Computed values

compound & symmetry & system & method & result \\
\hline
Li4CaCdSn2 & R-3m, No. 166 & - & PBE & cell volume per atom 21 A^3/atom \\
SiP2O7 & P63/m, No. 176 & - & PBE & static εr 6 \\
W4S3Se5 & P3m1 & +1.5% uniaxial strain along [0001] & r2SCAN+D3(BJ) & cell volume per atom 20 A^3/atom \\
BaNb4V2O16 & Amm2 & - & r2SCAN & calculated lowest unoccupied minus highest occupied band energy on the Brillouin-zone sampling grid (can exceed the band gap, 0 if smaller than 0.1 eV) 0.84 eV \\
YLuAl2O6 & P-3m1, No. 164 & +3.6% uniaxial deformation along [0001], cell otherwise fixed & r2SCAN & calculated band gap 4.1 eV \\
CdZrO2Se & P4/mmm, No. 123 & - & PBE & calculated band gap 0.0 eV \\
In2Al2PAs3 & R3m, No. 160 & biaxially strained by -2.4% in the (11-20) plane, cell otherwise fixed & PBEsol & DOS within ~0.2 eV of EF 0.418 states/eV per atom; energy relative to the unstrained structure 14.10 meV atom⁻¹; average in-plane stress (σxx + σyy)/2 (tensile > 0) -4.972 GPa \\
NiZnSn2 & P-3m1, No. 164 & - & PET-OMat-S (machine-learned potential) & cell volume per atom 20 A^3/atom \\